Computed values

DFT (r2SCAN) run on CrH6KLi2 in Pnnm finished: electron mass parallel to the c-axis = 2.2 m₀, effective mass of electrons along the crystallographic a axis = 2.5 m₀, me* along b = 9.6 m₀
DFT (r2SCAN) run on Mn3Se8Ta2 in Pbam finished: elastic constant C44 = 13.1 GPa, elastic constant C55 = 14.9 GPa, elastic constant C66 = 24.8 GPa
DFT (r2SCAN) run on Ge3RuSr in I4mm, Mössbauer hyperfine parameters of 99Ru finished: Ru isomer shift relative to Ru metal = -0.30 mm/s, ruthenium nuclear quadrupole coupling e²Qq = 0.26 mm/s, principal EFG component Vzz at the Ru site = 3.31 ×10²¹ V/m², Ru quadrupolar asymmetry parameter ηQ = 0.00
DFT (r2SCAN) run on Ge3Nb3Sc2 in Amm2 finished: absorptive part of the interband relative permittivity at 0.5 eV = 45, absorptive part of the interband relative permittivity at 0.75 eV = 32, absorptive part of the interband relative permittivity at 1 eV = 37, absorptive part of the interband relative permittivity at 1.25 eV = 31, absorptive part of the interband relative permittivity at 1.5 eV = 26, absorptive part of the interband relative permittivity at 2 eV = 21
DFT (r2SCAN) run on Hf4In3Mn in P4/mmm finished: intraband plasma frequency = 4.18 eV, rms band velocity at the Fermi level = 5.12 ×10⁵ m/s, resistivity–mean free path product (ρλ) = 15.9 ×10⁻¹⁶ Ω m², ħω_p,min = 2.54 eV, largest intraband plasma frequency = 4.79 eV, ρ × λ (best axis) = 12.3 ×10⁻¹⁶ Ω m²
r2SCAN+rVV10 shifted to the HSE06 gap run on C18H10Cl2N2 in P2_1/c finished: long-wavelength refractive index = 2.04, ε_inf = 4.17, RI at 589 nm = 2.19, birefringence Δn at long wavelengths = 0.764, birefringence Δn at 589 nm = 0.979, Abbe number Vd = 7.1
DFT (r2SCAN) run on Ag2Ca3Ga4 in C2/m finished: unscreened plasma energy of the conduction electrons = 3.75 eV, smallest principal Drude plasma energy ħω_p = 2.79 eV, energy of the lowest-lying plasmon = 12.39 eV, Q_LSP (−ε′/ε″) at 633 nm = 0.41, opaque-surface solar absorptance α_sol = 39 %, daylight transmission at 10 nm thickness = 22 %
DFT (r2SCAN) run on Mg2Pd3Pt in Cmmm finished: (ρλ)_max (worst transport axis) = 18.1 ×10⁻¹⁶ Ω m²
r2SCAN+U+rVV10 run on Fe2I8Sr in C2/m finished: largest on-site spin moment (sphere-integrated) = 3.81 μB
r2SCAN+rVV10 run on MnMoSe4 in P-6m2 finished: average Bader charge of Mn = 1.03 e, average Bader charge of Mo = 1.08 e, average Bader charge of Se = -0.53 e
r2SCAN+U run on BaNiO4Y in I4mm finished: absorptive part of the interband relative permittivity at 3 eV = 1.3, absorptive part of the interband relative permittivity at 5 eV = 1.6
DFT (r2SCAN) run on BiIrSb in P2_1/c finished: nearest-neighbour bond length d(Ir–Sb) = 2.58 Å, nearest-neighbour bond length d(Ir–Bi) = 2.80 Å
DFT (r2SCAN) run on Fe2NbRu in F-43m finished: calculated band gap = 0.00 eV
DFT (r2SCAN) run on TiSiAs in P4/nmm finished: volume per atom = 15.7 Å^3/atom
hybrid DFT (HSE06) run on Ba3In2O5Te in P4/mmm finished: calculated band gap = 0.70 eV
r2SCAN+rVV10 run on arsenic dioxide in P-1 finished: nearest-neighbour bond length d(As–O) = 1.72 Å
DFT (r2SCAN) run on K5O12Pu3 in P-62m finished: μ_0M_s = 0.17 T, spin polarisation P(EF) = 100 %
DFT (r2SCAN) run on CoInLa2Y in P4/mmm finished: average Bader charge of La = 0.97 e, average Bader charge of Y = 1.47 e, average Bader charge of Co = -1.52 e, average Bader charge of In = -1.88 e
r2SCAN+U shifted to the HSE06 gap run on BaCeIO2 in Cmcm finished: long-wavelength refractive index = 1.94, ε_inf = 3.78, RI at 589 nm = 1.99, birefringence Δn at long wavelengths = 0.083, birefringence Δn at 589 nm = 0.091, direct absorption onset at α = 1 μm⁻¹ = 2.97 eV
DFT (r2SCAN) run on AgLiO8Y4 in Cmmm finished: r2SCAN band gap without spin-orbit coupling = 1.53 eV
DFT (r2SCAN) run on CaCeF8K2 in I-4m2 finished: energy distance from the lowest conduction band to the next = 0.00 eV, mh = 5.1 m₀, hole density-of-states effective mass = 4.7 m₀, effective DOS Nv (T = 300 K) = 2.5e+20 cm⁻³, valence-band separation Ev1 − Ev2 = 0.04 eV
DFT (r2SCAN) run on AlHf2Ru4Sc in R-3m finished: calculated band gap = 0.00 eV
DFT (r2SCAN) run on CuIrSc2 in P4/mmm finished: L* = 72, a* coordinate in CIELAB color space = 2, CIELAB b* (+ yellow, − blue) = 8, chroma C* = 8
r2SCAN+rVV10 run on As4Mg2Ra3 in C2/m finished: density of states at the Fermi level = 0.044 per eV per atom